DFT results

KCu$_3$S$_2$ (C2/m, #12)
functional: PBEsol
minimum nearest-neighbour distance: 2.216 angstrom